Calculated properties

| Compound | System | Theory | Remark | Initial-state O 1s binding-energy shift (relative to its element's mean in the defect-free film) [eV] | Initial-state O 1s binding-energy shift (relative to the same atom without the defect) [eV] |
|---|---|---|---|---|---|
| low-density a-InGaZnO4 (ρ = 4.75 g/cm³) | O atom (bonded to 1 In, 1 Ga and 1 Zn; 2.58 Å from the defect) at an O vacancy holding one H (charge +1; as H on metal; the missing O was bonded to 2 In and 1 Ga; nearest metals Ga at 1.8 Å, In at 2.3 Å, In at 2.4 Å, Ga at 3.3 Å and Zn at 3.4 Å) | DFT-r2SCAN | not checked against measurements; a learned potential made the glass; without the cell's charged background, about 0.2 eV higher per unit of positive charge; with the core hole its sign may differ | 0.46 | 0.48 |